DFT results

| compound | symmetry | case | theory | result |
|---|---|---|---|---|
| AgHgGaSe3 | C2221 | temperature: 300 | Boltzmann equation in PET-MAD, on a structure that the potential relaxed and DFT didn't | mean lattice thermal conductivity at 300 K by the Boltzmann equation in a learned potential 0.58 W/(m K); lattice thermal conductivity in its best direction at 300 K by the Boltzmann equation in a learned potential 0.93 W/(m K); mean lattice thermal conductivity with one isotope of each element at 300 K by the Boltzmann equation in a learned potential 0.58 W/(m K); mean width of the phonons, as a share of their frequency, at 300 K by the Boltzmann equation in a learned potential 4.22 %; share of the lattice thermal conductivity that is tunnelling between modes at 300 K by the Boltzmann equation in a learned potential 16.23 %; share of the heat-carrying phonons' scattering that is by four-phonon collisions at 300 K by the Boltzmann equation in a learned potential 25.1 % |
| CaZnSbCl | P-3m1 | temperature: 300 | Boltzmann equation in PET-MAD, on a structure that the potential relaxed and DFT didn't | mean lattice thermal conductivity at 300 K by the Boltzmann equation in a learned potential 2.61 W/(m K); lattice thermal conductivity in its best direction at 300 K by the Boltzmann equation in a learned potential 3.69 W/(m K); mean lattice thermal conductivity with one isotope of each element at 300 K by the Boltzmann equation in a learned potential 2.64 W/(m K); mean width of the phonons, as a share of their frequency, at 300 K by the Boltzmann equation in a learned potential 2.70 %; share of the lattice thermal conductivity that is tunnelling between modes at 300 K by the Boltzmann equation in a learned potential 5.63 %; share of the heat-carrying phonons' scattering that is by four-phonon collisions at 300 K by the Boltzmann equation in a learned potential 9.2 % |
| CaScHf4Pt4Cu2Sn5Sb | P3m1 | temperature: 300 | Boltzmann equation in PET-MAD, on a structure that the potential relaxed and DFT didn't | mean lattice thermal conductivity at 300 K by the Boltzmann equation in a learned potential 4.36 W/(m K); lattice thermal conductivity in its best direction at 300 K by the Boltzmann equation in a learned potential 5.50 W/(m K); lattice thermal conductivity in its worst direction at 300 K by the Boltzmann equation in a learned potential 2.07 W/(m K); ratio of the best direction's lattice thermal conductivity to the worst's at 300 K by the Boltzmann equation in a learned potential 2.65; mean lattice thermal conductivity with one isotope of each element at 300 K by the Boltzmann equation in a learned potential 4.39 W/(m K); mean width of the phonons, as a share of their frequency, at 300 K by the Boltzmann equation in a learned potential 0.83 % |